Computed values

* the reaction Co(CH2CHCH2)(CO)3* → Co(CH2CHCH)(CO)3* + H* on Co/Si-terminated CoSi(100): rev-vdW-DF2 carbon-hydrogen distance in the activated complex (bond being broken) 1.54 angstrom, absolute value of the transition-state imaginary frequency, frozen slab 602 cm^-1, q_Bader(ads) at the TS -0.66 e, ΔE_ZPE‡ for the forward reaction -0.13 eV
* α-cristobalite SiO2(101) with 4.9 NH2 per nm², etch step (*O)3Si(NH2) + HF(g) + NH3(g) → (*O)2SiF(NH2) + *OH + NH3(g) (HF breaking the Si-O back bond, with NH3 as the proton's relay), 1.63 nm² slab model: r²SCAN+rVV10 (remark: not checked against measurements; a better way to the gas may need less; the surface is metastable, as it has a lower form) desorption energy E_des of the volatile product 0.46 eV
* a-InGaZnO (In:Ga:Zn = 4:2:3), O atom (bonded to 2 In and 2 Zn; 3.49 Å from the defect) at interstitial H (charge +1; as a hydroxyl; nearest metals Zn at 2.5 Å, In at 2.6 Å, Ga at 2.6 Å, In at 3.3 Å and Ga at 3.4 Å): HSE06 on r²SCAN geometries (remark: such values missed their lab check; a learned potential made the glass; includes a lasting rearrangement of the glass) NQCC C_Q for ¹⁷O 1.45 MHz
* one Cu atom on free-standing monolayer 1T-TiS2 with two S vacancies, one in each face and as close as they can be: HSE06+rVV10 on r²SCAN+rVV10 geometries (remark: not checked against measurements; the empty opening is metastable; assumes that the spin changes freely) permeation barrier across the sheet, referenced to the lowest-energy site 0.85 eV
* single W atom on suspended single-layer 1H-WSe2 with one V_Se in the top face, at the saddle point for penetration through the sheet: r²SCAN+rVV10 sheet distortion energy (E_dist) 2.65 eV
* hydrogenated amorphous silicon carbide (a-SiC:H, 42 at.% H, Si40C44H60 cell), reaction Si-Si + HCl → Si-Cl + H-Si of one molecule with one Si-Si bond, one site selected for a low-lying transition state, d(Si–Si) = 2.4 Å, attacked Si with 3 C and 1 Si neighbors, leaving Si with 3 C and 1 Si, ∠ at the latter = 96°, 101° and 118° from this bond: r²SCAN+rVV10 (remark: barely checked against measurements; the glass is a bond-switching model; probably about 0.2 eV too low, to judge by coupled cluster on molecules) TS energy (relative to the isolated molecule and bare glass) 0.26 eV, barrier to reaction from the molecule's energetically most favourable state beside the bond 0.58 eV
* amorphous InGaZnO4 cooled from the melt at 270 K/ps, O atom (bonded to 1 In, 1 Ga and 1 Zn at 1.83 to 2.16 Å), pristine, quenched model 4: HSE06 on r²SCAN geometries (remark: such values missed their lab check; a learned potential made the glass; the sign means little, as η is near 1) NQCC C_Q for ¹⁷O -4.83 MHz
* V_O–2F complex near the interface of a-Al2O3 on a-InGaZnO4, 2.5 angstroms inside the InGaZnO4 (amorphous) from interface 2: HSE (remark: one site in one model; a nearby site is lower; a lower state of another sort isn't counted; a lower structure may be missing; not checked against measurements) energy change on passivation, atoms exchanged with F2 molecules, Fermi level at midgap of amorphous InGaZnO4 (negative if exothermic) -5.24 eV, energy of the passivation reaction with 2 HF that releases H2 (negative = exothermic), EF at midgap of amorphous InGaZnO4 0.57 eV
* SiH4 on Si(110) terminated by one H atom per surface Si atom, molecularly adsorbed at 0.80 per nm²: r²SCAN+rVV10 adsorption-induced deformation energy of the surface 0.00 eV, E(adsorbate in adsorbed geometry) − E(relaxed free adsorbate) 0.00 eV, interaction energy of the deformed adsorbate and surface -0.15 eV, E_ads,nl (nonlocal dispersion part of the adsorption energy) -0.10 eV, ΔZPE of adsorption 0.03 eV, highest harmonic ν̃ of the adsorbate 2238 cm^-1
* gas-phase reaction Nb(NMe2)5 + HF → NbF(NMe2)4 + HNMe2: transition-state theory on PBE0-D3(BJ) (remark: not checked against measurements; the reactants first form a complex; the barrier from the reactants' complex may be much higher) log10 of the pseudo-first-order rate constant in s⁻¹ at 100 Pa of co-reactant and 400 °C 6.4
* surface-bound Al(N(CH3)2)F2 on RhAl (110), Al/Rh-terminated: detailed balance with unit sticking on optB88-vdW//rev-vdW-DF2 (remark: the same calculation in rev-vdW-DF2 missed its lab check on binding energies) base-10 logarithm of the desorption rate constant in s⁻¹ at 200 °C -7.7, base-10 logarithm of the desorption rate constant in s⁻¹ at 300 °C -3.2, base-10 logarithm of the desorption rate constant in s⁻¹ at 400 °C 0.0
* L12-Al3Sc(111)/H (8.1 nm⁻²)/L12-Al3Sc(111) stack, bottom layer named first, in-plane close-packed rows parallel, upper lead aligned with lower lead: RPBE (remark: the same calculation in r2SCAN missed its lab check; an idealized interface; a lower structure may exist) lowest work of separation over all cuts 1.14 J m-2
* MgCuSn (No. 216): r²SCAN with spin–orbit coupling (remark: not checked against measurements) total EPC strength λ 0.278, transport EPC constant λtr 0.261, Allen-Dynes logarithmic average phonon frequency 15.6 meV
* Co(0001) bearing 4.8 terrace Br per nm², etch step *CoBr + *Br → CoBr2(g) (the Co is an adatom, and takes Br from the terrace), A = 0.84 nm² per surface cell: RPBE//r²SCAN+rVV10 (remark: not checked against measurements; the open-shell product is less sure) Ea,overall (largest rise from any state to a later one, incl. desorption) 1.64 eV
* gaseous LaBr2, name: lanthanum dibromide: ωB97X-D3(BJ) Hirshfeld partial charge on lanthanum 0.59 e, q_Hirshfeld per Br atom -0.29 e, net Hirshfeld spin population at the La site 0.96, Hirshfeld spin population ρ_spin of each Br 0.02
* one Sb atom filling a single W vacancy 3.1 Å beneath the Si-terminated (112) facet of tetragonal-phase WSi2: rev-vdW-DF2 (remark: this method missed its lab check on pure metals; metastable, as a structure with a displaced host atom lies over 1 eV lower) reaction energy of Sb-for-W substitution by SbH3 gas, with 3/2 H2(g) and solid W as by-products 2.54 eV, ΔE_seg (this site minus the equivalent site at 5.1 Å depth) -1.03 eV